Relaxed structures from a DFT study of Si on P's site at the Ga core of the Lomer edge dislocation in GaP (F-43m)

They can include metastable forms and reference structures, such as a clean host or a free molecule. Learned potentials proposed many of the starting structures, and made any amorphous part.

The defect in the dipole's cell (Ga280P279Si, charge -1), relaxed in r2SCAN:
560
Lattice="19.1433 -19.3605 -1.9294 19.1434 19.3605 1.9258 0 0 15.4207" pbc="T T T"
Ga 19.175 -17.295 -0.002
P 17.361 -15.872 -0.002
P 21.184 -15.94 -0.002
Ga 19.66 -11.775 -0.002
Ga 23.492 -11.821 -0.002
Ga 15.911 -11.672 -0.001
Ga 12.147 -11.507 -0.001
P 25.493 -10.463 -0.003
P 21.595 -10.389 -0.002
P 10.208 -10.255 -0.001
P 14.079 -10.263 -0.001
P 17.822 -10.338 -0.001
Ga 8.295 -6.413 -0.001
Ga 12.121 -6.415 -0.001
Ga 15.871 -6.309 -0.001
Ga 19.589 -6.22 -0.002
Ga 23.449 -6.212 -0.003
Ga 27.38 -6.13 -0.003
Ga 31.327 -6.126 -0.003
P 10.21 -5.164 -0.001
P 6.459 -5.025 0
P 13.955 -5.023 -0.001
P 17.655 -4.837 -0.002
P 21.468 -4.827 -0.002
P 25.355 -4.772 -0.003
P 33.35 -4.769 -0.003
P 29.352 -4.656 -0.003
Ga 8.991 -1.203 -0.013
Ga 11.412 -1.188 -0.001
Ga 5.321 -0.78 -0.001
Ga 15.08 -0.785 -0.002
Ga 1.476 -0.715 -0.007
Ga 18.941 -0.713 -0.002
Ga 22.828 -0.671 -0.002
Ga 35.878 -0.666 -0.003
Ga 26.78 -0.576 -0.003
Ga 31.924 -0.575 -0.003
P 18.789 -18.65 1.924
Ga 21.407 -14.558 1.915
Ga 17.587 -14.509 1.924
P 23.405 -13.189 1.943
P 19.547 -13.144 1.925
P 15.837 -12.998 1.926
Ga 10.208 -8.963 1.927
Ga 14.07 -8.969 1.926
Ga 17.824 -8.998 1.926
Ga 21.596 -9 1.924
Ga 25.485 -9.033 1.923
P 8.274 -7.705 1.927
P 12.144 -7.707 1.926
P 15.948 -7.625 1.926
P 19.689 -7.588 1.925
P 23.531 -7.614 1.925
P 27.418 -7.565 1.925
Ga 10.208 -3.883 1.927
Ga 6.575 -3.712 1.927
Ga 13.835 -3.713 1.926
Ga 17.459 -3.479 1.925
Ga 21.282 -3.452 1.925
Ga 25.222 -3.374 1.925
Ga 33.486 -3.37 1.925
Ga 29.355 -3.225 1.925
P 8.454 -2.433 1.926
P 11.962 -2.427 1.927
P 4.917 -2.127 1.927
P 15.493 -2.124 1.926
P 19.282 -2.064 1.926
P 23.143 -2.033 1.925
P 35.56 -2.031 1.924
P 27.152 -1.928 1.925
P 31.552 -1.928 1.925
Ga 7.861 1.854 1.926
Ga 12.545 1.851 1.926
Ga 3.929 2.017 1.928
Ga 16.528 2.015 1.926
Ga 20.388 2.059 1.926
Ga 24.173 2.119 1.926
Ga 34.527 2.118 1.924
Ga 27.698 2.575 1.925
Ga 30.998 2.573 1.925
P 10.239 2.975 1.927
Si 6.006 3.336 1.927
P 14.433 3.329 1.926
P 18.376 3.44 1.926
P 22.193 3.492 1.926
P 25.756 3.772 1.925
P 32.941 3.768 1.925
P 29.349 4.12 1.925
Ga 8.273 7.401 1.927
Ga 12.148 7.415 1.927
Ga 16.066 7.555 1.926
Ga 19.903 7.588 1.926
Ga 23.65 7.691 1.925
Ga 27.413 7.855 1.925
P 10.209 8.883 1.927
P 14.069 8.905 1.927
P 17.966 8.972 1.926
P 21.738 9.024 1.926
P 25.481 9.1 1.925
Ga 19.968 13.141 1.926
Ga 23.686 13.052 1.925
Ga 16.112 13.153 1.926
P 18.09 14.534 1.926
P 21.9 14.521 1.926
Ga 19.176 -17.302 3.85
P 21.186 -15.921 3.85
P 7.431 0.494 3.848
Ga 10.206 4.451 3.849
Ga 6.152 4.711 3.846
P 17.367 -15.871 3.852
Ga 19.658 -11.774 3.851
Ga 23.483 -11.799 3.853
Ga 15.91 -11.672 3.853
Ga 12.147 -11.507 3.854
P 25.493 -10.457 3.855
P 21.586 -10.378 3.859
P 10.208 -10.255 3.854
P 14.079 -10.263 3.854
P 17.821 -10.338 3.854
Ga 8.295 -6.413 3.855
Ga 12.121 -6.415 3.854
Ga 15.871 -6.309 3.854
Ga 19.589 -6.22 3.853
Ga 23.449 -6.211 3.852
Ga 27.38 -6.129 3.852
Ga 31.327 -6.125 3.852
P 10.21 -5.164 3.854
P 6.459 -5.025 3.854
P 13.955 -5.023 3.854
P 17.655 -4.837 3.853
P 21.468 -4.827 3.853
P 25.355 -4.771 3.852
P 33.35 -4.769 3.852
P 29.352 -4.656 3.852
Ga 8.991 -1.203 3.866
Ga 11.412 -1.187 3.855
Ga 5.321 -0.78 3.855
Ga 15.079 -0.784 3.853
Ga 1.476 -0.715 3.862
Ga 18.941 -0.713 3.853
Ga 22.828 -0.67 3.853
Ga 35.879 -0.666 3.851
Ga 26.78 -0.576 3.852
Ga 31.924 -0.575 3.852
P 12.984 0.519 3.85
P 3.5 0.657 3.85
P 16.892 0.666 3.853
P 20.769 0.712 3.853
P 24.655 0.785 3.853
P 34.045 0.783 3.852
P 28.228 1.294 3.852
P 30.469 1.292 3.852
Ga 14.264 4.715 3.853
Ga 18.162 4.807 3.853
Ga 21.975 4.853 3.853
Ga 25.659 5.094 3.853
Ga 33.044 5.091 3.852
Ga 29.351 5.367 3.852
P 8.255 5.981 3.87
P 12.172 5.972 3.855
P 16.154 6.159 3.854
P 20.016 6.22 3.854
P 23.721 6.366 3.853
P 27.418 6.572 3.853
P 31.285 6.57 3.852
Ga 10.211 10.325 3.854
Ga 14.077 10.336 3.854
Ga 17.962 10.362 3.854
Ga 21.735 10.365 3.853
Ga 25.49 10.394 3.853
P 16.03 11.748 3.854
P 23.611 11.735 3.853
P 12.144 11.799 3.854
P 19.869 11.77 3.853
Ga 18.28 15.912 3.854
Ga 22.095 15.883 3.853
P 20.272 17.297 3.853
P 18.79 -18.648 5.78
Ga 21.401 -14.556 5.777
Ga 17.587 -14.51 5.78
P 23.406 -13.2 5.781
P 19.545 -13.141 5.78
P 15.838 -12.998 5.781
Ga 10.208 -8.964 5.782
Ga 14.07 -8.969 5.781
Ga 17.824 -8.997 5.781
Ga 21.593 -8.993 5.783
Ga 25.484 -9.029 5.779
P 8.274 -7.705 5.782
P 12.144 -7.707 5.781
P 15.947 -7.625 5.781
P 19.685 -7.584 5.783
P 23.53 -7.612 5.781
P 27.418 -7.562 5.781
Ga 10.213 -3.889 5.786
Ga 6.573 -3.719 5.784
Ga 13.836 -3.714 5.782
Ga 17.459 -3.479 5.78
Ga 21.282 -3.452 5.78
Ga 25.222 -3.373 5.78
Ga 33.485 -3.37 5.78
Ga 29.355 -3.224 5.78
P 8.454 -2.447 5.79
P 11.963 -2.429 5.782
P 4.917 -2.132 5.781
P 15.493 -2.124 5.78
P 19.282 -2.063 5.781
P 23.143 -2.032 5.78
P 35.56 -2.032 5.779
P 27.152 -1.927 5.78
P 31.552 -1.928 5.78
Ga 7.829 1.822 5.769
Ga 12.541 1.835 5.778
Ga 3.889 2.008 5.773
Ga 16.524 2.014 5.78
Ga 20.386 2.059 5.781
Ga 24.173 2.119 5.781
Ga 34.531 2.118 5.778
Ga 27.699 2.575 5.78
Ga 31 2.573 5.78
P 10.204 2.983 5.779
P 5.982 3.341 5.795
P 14.422 3.329 5.78
P 18.372 3.439 5.781
P 22.191 3.492 5.781
P 25.756 3.771 5.78
P 32.943 3.768 5.78
P 29.35 4.12 5.78
Ga 8.28 7.418 5.78
Ga 12.148 7.416 5.781
Ga 16.066 7.555 5.781
Ga 19.902 7.588 5.781
Ga 23.65 7.691 5.78
Ga 27.413 7.855 5.78
P 10.215 8.891 5.787
P 14.069 8.905 5.782
P 17.966 8.972 5.782
P 21.738 9.024 5.781
P 25.481 9.1 5.78
Ga 19.968 13.141 5.781
Ga 23.686 13.052 5.78
Ga 16.112 13.153 5.782
P 18.09 14.534 5.781
P 21.9 14.521 5.78
Ga 19.174 -17.303 7.709
P 17.367 -15.87 7.708
P 21.185 -15.92 7.708
Ga 19.658 -11.774 7.708
Ga 23.491 -11.809 7.708
Ga 15.911 -11.673 7.709
Ga 12.148 -11.508 7.709
P 25.492 -10.458 7.708
P 21.592 -10.385 7.708
P 10.209 -10.256 7.709
P 14.08 -10.264 7.708
P 17.821 -10.338 7.709
Ga 8.295 -6.415 7.71
Ga 12.123 -6.418 7.711
Ga 15.871 -6.309 7.709
Ga 19.586 -6.215 7.708
Ga 23.449 -6.209 7.708
Ga 27.38 -6.127 7.708
Ga 31.329 -6.123 7.707
P 10.211 -5.168 7.713
P 6.458 -5.029 7.711
P 13.955 -5.024 7.71
P 17.653 -4.835 7.709
P 21.467 -4.825 7.708
P 25.355 -4.769 7.708
P 33.351 -4.768 7.707
P 29.353 -4.655 7.708
Ga 8.991 -1.194 7.709
Ga 11.413 -1.189 7.709
Ga 5.32 -0.794 7.709
Ga 15.082 -0.787 7.708
Ga 1.472 -0.716 7.71
Ga 18.941 -0.713 7.708
Ga 22.828 -0.67 7.708
Ga 35.877 -0.668 7.706
Ga 26.78 -0.576 7.708
Ga 31.924 -0.575 7.707
P 7.42 0.508 7.708
P 12.983 0.518 7.707
P 3.516 0.664 7.708
P 16.891 0.667 7.708
P 20.768 0.713 7.708
P 24.655 0.785 7.708
P 34.047 0.785 7.707
P 28.229 1.294 7.708
P 30.47 1.292 7.708
Ga 10.202 4.447 7.705
Ga 6.148 4.704 7.714
Ga 14.259 4.713 7.708
Ga 18.159 4.807 7.708
Ga 21.974 4.853 7.708
Ga 25.658 5.094 7.708
Ga 33.044 5.09 7.707
Ga 29.352 5.367 7.707
P 8.246 5.97 7.709
P 12.166 5.97 7.709
P 16.151 6.157 7.709
P 20.014 6.22 7.708
P 23.721 6.365 7.708
P 27.418 6.571 7.708
P 31.285 6.57 7.707
Ga 10.213 10.33 7.711
Ga 14.076 10.336 7.709
Ga 17.961 10.362 7.709
Ga 21.735 10.364 7.708
Ga 25.49 10.394 7.708
P 16.03 11.748 7.709
P 23.611 11.735 7.708
P 12.145 11.801 7.711
P 19.868 11.769 7.708
Ga 18.275 15.907 7.711
Ga 22.094 15.879 7.71
P 20.269 17.29 7.711
P 18.79 -18.648 9.637
Ga 21.401 -14.556 9.639
Ga 17.587 -14.51 9.637
P 23.406 -13.2 9.635
P 19.545 -13.141 9.636
P 15.838 -12.998 9.637
Ga 10.209 -8.965 9.637
Ga 14.072 -8.972 9.636
Ga 17.824 -8.998 9.637
Ga 21.593 -8.993 9.633
Ga 25.485 -9.029 9.637
P 8.274 -7.708 9.637
P 12.146 -7.711 9.637
P 15.948 -7.626 9.636
P 19.686 -7.585 9.634
P 23.53 -7.612 9.634
P 27.418 -7.562 9.634
Ga 10.208 -3.883 9.637
Ga 6.575 -3.718 9.637
Ga 13.835 -3.714 9.637
Ga 17.459 -3.479 9.637
Ga 21.282 -3.452 9.636
Ga 25.222 -3.373 9.636
Ga 33.485 -3.371 9.635
Ga 29.355 -3.224 9.636
P 8.451 -2.434 9.637
P 11.961 -2.428 9.637
P 4.916 -2.132 9.638
P 15.492 -2.124 9.637
P 19.282 -2.063 9.636
P 23.142 -2.032 9.636
P 35.561 -2.031 9.635
P 27.152 -1.927 9.636
P 31.553 -1.928 9.635
Ga 7.846 1.823 9.637
Ga 12.545 1.832 9.637
Ga 3.884 2.007 9.638
Ga 16.524 2.013 9.636
Ga 20.386 2.059 9.636
Ga 24.173 2.119 9.636
Ga 34.531 2.118 9.634
Ga 27.699 2.575 9.635
Ga 31 2.573 9.635
P 10.204 2.983 9.637
P 5.984 3.328 9.637
P 14.421 3.329 9.637
P 18.371 3.44 9.636
P 22.191 3.492 9.636
P 25.756 3.771 9.635
P 32.944 3.768 9.635
P 29.35 4.12 9.635
Ga 8.269 7.409 9.637
Ga 12.145 7.414 9.637
Ga 16.064 7.554 9.636
Ga 19.901 7.588 9.636
Ga 23.649 7.691 9.635
Ga 27.413 7.854 9.635
P 10.208 8.884 9.637
P 14.066 8.904 9.637
P 17.965 8.97 9.636
P 21.737 9.022 9.635
P 25.481 9.099 9.635
Ga 23.685 13.049 9.637
Ga 19.967 13.139 9.637
Ga 16.111 13.152 9.637
P 18.089 14.531 9.638
P 21.9 14.518 9.636
Ga 19.176 -17.302 11.567
P 17.367 -15.87 11.564
P 21.186 -15.921 11.567
Ga 19.658 -11.774 11.566
Ga 23.483 -11.799 11.563
Ga 15.911 -11.673 11.565
Ga 12.147 -11.507 11.565
P 25.493 -10.457 11.561
P 21.586 -10.378 11.557
P 10.208 -10.256 11.565
P 14.079 -10.264 11.565
P 17.821 -10.338 11.564
Ga 8.295 -6.415 11.564
Ga 12.123 -6.418 11.562
Ga 15.871 -6.31 11.564
Ga 19.59 -6.22 11.564
Ga 23.449 -6.211 11.564
Ga 27.38 -6.129 11.563
Ga 31.327 -6.126 11.563
P 10.211 -5.168 11.561
P 6.458 -5.029 11.563
P 13.956 -5.024 11.564
P 17.655 -4.837 11.564
P 21.468 -4.827 11.563
P 25.355 -4.771 11.563
P 33.349 -4.77 11.563
P 29.352 -4.656 11.563
Ga 8.991 -1.194 11.565
Ga 11.413 -1.189 11.566
Ga 5.32 -0.794 11.566
Ga 15.082 -0.787 11.565
Ga 1.472 -0.716 11.566
Ga 18.941 -0.713 11.564
Ga 22.828 -0.67 11.564
Ga 35.877 -0.668 11.563
Ga 26.78 -0.576 11.563
Ga 31.924 -0.575 11.563
P 7.42 0.508 11.567
P 12.983 0.518 11.566
P 3.516 0.664 11.568
P 16.891 0.667 11.564
P 20.768 0.713 11.564
P 24.655 0.785 11.564
P 34.047 0.785 11.562
P 28.229 1.294 11.563
P 30.47 1.292 11.563
Ga 10.202 4.447 11.569
Ga 6.148 4.704 11.561
Ga 14.259 4.713 11.565
Ga 18.159 4.807 11.564
Ga 21.974 4.853 11.564
Ga 25.658 5.094 11.563
Ga 33.044 5.091 11.563
Ga 29.352 5.367 11.563
P 8.246 5.97 11.565
P 12.166 5.97 11.565
P 16.151 6.157 11.564
P 20.014 6.22 11.564
P 23.721 6.366 11.563
P 27.418 6.572 11.563
P 31.285 6.57 11.563
Ga 10.212 10.33 11.563
Ga 14.075 10.335 11.564
Ga 17.961 10.361 11.564
Ga 21.734 10.362 11.563
Ga 25.49 10.392 11.563
P 16.029 11.747 11.564
P 23.61 11.731 11.563
P 12.145 11.801 11.562
P 19.868 11.768 11.564
Ga 18.276 15.908 11.564
Ga 22.093 15.876 11.564
P 20.273 17.294 11.564
P 18.789 -18.65 13.493
Ga 21.407 -14.558 13.502
Ga 17.588 -14.51 13.493
P 23.405 -13.189 13.473
P 19.547 -13.144 13.492
P 15.837 -12.998 13.492
Ga 10.208 -8.964 13.492
Ga 14.07 -8.969 13.492
Ga 17.824 -8.998 13.492
Ga 21.596 -9 13.492
Ga 25.485 -9.033 13.492
P 8.274 -7.705 13.493
P 12.144 -7.707 13.492
P 15.948 -7.625 13.492
P 19.689 -7.588 13.491
P 23.531 -7.614 13.491
P 27.418 -7.565 13.49
Ga 10.213 -3.889 13.488
Ga 6.573 -3.719 13.49
Ga 13.836 -3.714 13.491
Ga 17.46 -3.48 13.491
Ga 21.282 -3.452 13.491
Ga 25.222 -3.374 13.491
Ga 33.484 -3.371 13.49
Ga 29.354 -3.225 13.49
P 8.454 -2.447 13.484
P 11.963 -2.429 13.492
P 4.916 -2.132 13.494
P 15.494 -2.125 13.492
P 19.282 -2.064 13.491
P 23.143 -2.033 13.491
P 35.559 -2.032 13.49
P 27.152 -1.928 13.491
P 31.552 -1.928 13.49
Ga 7.829 1.822 13.505
Ga 12.542 1.835 13.495
Ga 3.889 2.008 13.503
Ga 16.524 2.014 13.492
Ga 20.386 2.059 13.491
Ga 24.173 2.119 13.491
Ga 34.531 2.118 13.49
Ga 27.699 2.575 13.49
Ga 31 2.573 13.491
P 10.204 2.983 13.495
P 5.982 3.341 13.479
P 14.422 3.329 13.493
P 18.372 3.439 13.492
P 22.191 3.492 13.491
P 25.756 3.771 13.491
P 32.944 3.768 13.49
P 29.35 4.12 13.49
Ga 8.28 7.418 13.494
Ga 12.148 7.416 13.493
Ga 16.066 7.555 13.492
Ga 19.902 7.588 13.492
Ga 23.65 7.691 13.491
Ga 27.413 7.854 13.491
P 10.215 8.891 13.487
P 14.069 8.905 13.492
P 17.966 8.971 13.492
P 21.738 9.023 13.491
P 25.481 9.099 13.491
Ga 23.685 13.049 13.49
Ga 19.966 13.138 13.491
Ga 16.111 13.151 13.491
P 18.089 14.531 13.49
P 21.9 14.517 13.491
P 7.431 0.494 15.427
P 12.985 0.519 15.423
P 3.5 0.657 15.426
P 16.892 0.666 15.419
P 20.769 0.712 15.419
P 24.655 0.785 15.419
P 34.045 0.784 15.417
P 28.228 1.294 15.418
P 30.469 1.292 15.418
Ga 10.206 4.451 15.425
Ga 6.152 4.71 15.428
Ga 14.264 4.715 15.421
Ga 18.162 4.807 15.42
Ga 21.975 4.853 15.419
Ga 25.659 5.094 15.418
Ga 33.044 5.091 15.418
Ga 29.351 5.367 15.418
P 8.256 5.981 15.404
P 12.172 5.972 15.419
P 16.154 6.159 15.419
P 20.016 6.22 15.419
P 23.721 6.366 15.419
P 27.418 6.572 15.418
P 31.285 6.57 15.418
Ga 10.211 10.325 15.421
Ga 14.076 10.335 15.42
Ga 17.961 10.362 15.419
Ga 21.735 10.364 15.419
Ga 25.49 10.394 15.419
P 16.03 11.748 15.42
P 23.611 11.735 15.419
P 12.144 11.799 15.42
P 19.868 11.769 15.419
Ga 18.275 15.907 15.417
Ga 22.093 15.878 15.418
P 20.269 17.29 15.416
